- Sn5Ga3 (space group P4/mmm): r²SCAN unscreened Drude ħω_p 10.77 eV, minimum unscreened ħω_p over polarizations 10.49 eV, first (lowest) plasmon energy 13.47 eV, plasmonic quality factor −ε1/ε2 at 633 nm 2.7, solar absorptivity of the opaque material 11 %, light transmittance τv of a 10 nm layer 13 %
- CuPdZr2 (space group P4/mmm): r²SCAN unscreened Drude ħω_p 4.30 eV, first (lowest) plasmon energy 13.12 eV, plasmonic quality factor −ε1/ε2 at 633 nm 0.55, solar absorptivity of the opaque material 36 %, light transmittance τv of a 10 nm layer 38 %, hyperbolic window width 0.00 eV
- NiAsSe (space group P2_13): r²SCAN unscreened Drude ħω_p 3.56 eV, first (lowest) plasmon energy 21.17 eV, solar absorptivity of the opaque material 47 %, light transmittance τv of a 10 nm layer 24 %, mean imaginary dielectric constant ε₂ due to interband transitions at wavelengths of 800 to 2500 nm 25
- AuSb3 (space group Cmmm): r2SCAN+rVV10 unscreened Drude ħω_p 8.98 eV, minimum unscreened ħω_p over polarizations 8.36 eV, first (lowest) plasmon energy 15.80 eV, plasmonic quality factor −ε1/ε2 at 633 nm 2.5, solar absorptivity of the opaque material 11 %, light transmittance τv of a 10 nm layer 16 %
- BaAgAuSb2 (space group P4/nmm): r2SCAN+rVV10 unscreened Drude ħω_p 4.06 eV, minimum unscreened ħω_p over polarizations 2.70 eV, first (lowest) plasmon energy 11.27 eV, solar absorptivity of the opaque material 51 %, light transmittance τv of a 10 nm layer 30 %, hyperbolic window width 0.00 eV
- In3ZnBa4 (space group P4/mmm): r²SCAN unscreened Drude ħω_p 3.92 eV, minimum unscreened ħω_p over polarizations 3.31 eV, first (lowest) plasmon energy 8.63 eV, plasmonic quality factor −ε1/ε2 at 633 nm 0.65, solar absorptivity of the opaque material 37 %, light transmittance τv of a 10 nm layer 36 %
- Sn3RuLa5 (space group P6_3/mcm): r²SCAN unscreened Drude ħω_p 1.68 eV, minimum unscreened ħω_p over polarizations 1.31 eV, first (lowest) plasmon energy 12.36 eV, solar absorptivity of the opaque material 48 %, light transmittance τv of a 10 nm layer 27 %, hyperbolic window width 0.00 eV
- ScCo2Al10 (space group Cmcm): r²SCAN unscreened Drude ħω_p 2.55 eV, minimum unscreened ħω_p over polarizations 2.06 eV, first (lowest) plasmon energy 16.92 eV, plasmonic quality factor −ε1/ε2 at 633 nm 0.02, solar absorptivity of the opaque material 38 %, light transmittance τv of a 10 nm layer 14 %
- Y4SiSeS2 (space group P2/m): r²SCAN unscreened Drude ħω_p 4.35 eV, minimum unscreened ħω_p over polarizations 3.91 eV, first (lowest) plasmon energy 17.18 eV, solar absorptivity of the opaque material 55 %, light transmittance τv of a 10 nm layer 54 %, hyperbolic window width 0.00 eV
- Ni5Mo (space group P-62m): r²SCAN unscreened Drude ħω_p 3.19 eV, minimum unscreened ħω_p over polarizations 3.08 eV, solar absorptivity of the opaque material 34 %, light transmittance τv of a 10 nm layer 11 %, hyperbolic window width 0.00 eV, mean imaginary dielectric constant ε₂ due to interband transitions at wavelengths of 800 to 2500 nm 64
- Ni12VGe3 (space group P4/mmm): r²SCAN unscreened Drude ħω_p 1.98 eV, minimum unscreened ħω_p over polarizations 1.33 eV, first (lowest) plasmon energy 17.68 eV, plasmonic quality factor −ε1/ε2 at 633 nm 0.44, solar absorptivity of the opaque material 34 %, light transmittance τv of a 10 nm layer 16 %
- InNbSb (space group Fddd): r²SCAN unscreened Drude ħω_p 2.17 eV, minimum unscreened ħω_p over polarizations 1.77 eV, first (lowest) plasmon energy 15.27 eV, solar absorptivity of the opaque material 48 %, light transmittance τv of a 10 nm layer 18 %, hyperbolic window width 0.00 eV